Calculated properties

Within hybrid DFT (HSE06), the point defect Au$_{\mathrm{i}}$ in zinc blende ZnS is found to have a nearest-neighbor Au-S distance (charge state +1) of 2.27 Å, a nearest-neighbor Au-S distance (charge state 0) of 2.26 Å and a nearest-neighbor Au-S distance (charge state -1) of 2.27 Å.